| compound | space group | system | theory | valence band maximum below the vacuum level [eV] |
|---|---|---|---|---|
| Bi3InTe6 (110) surface | Cmc2_1 | 9.6 Å film | DFT-HSE06 | 5.8 |
| KCd2F5 (100) surface | Immm | 7.0 Å film | r2SCAN+D3(BJ)-ATM | 7.4 |
| CdHg4S5 (010) surface | Cm | 8.3 Å film | DFT-HSE06 | 6.2 |
| alpha-PbO2 | Pbcn | (010) surface, 5.9 Å film | GAM | 7.2 |
| Hg3Zn2Te5 (100) surface | Imm2 | 8.9 Å film | DFT-HSE06 | 5.5 |
| RaGa2Br6 | - | neutral radium vacancy defect in a sheet, 36-atom cell | MS1 | 6.3 |
| IrIn2O6 (001) surface | P4_2/mnm | 19.7 Å film | DFT-HSE06 | 5.5 |
| BeCdSe2 (100) surface | Pmn2_1 | 7.8 Å film | DFT-HSE06 | 6.5 |
| AgZnGaTe3 (010) surface | Cm | 10.8 Å film | HSE12 | 5.8 |
| Rb4GaI5 (100) surface | I4 | 22.5 Å film | DFT-PBEsol | 4.9 |
| RbGaSbH | P3m1 | (11-20) surface, 6.5 Å film | DFT-PBEsol | 3.9 |
| calcium fluorotitanate | - | (001) film, about 8 Å thick, with H for the outermost F | DFT-PBEsol | 6.8 |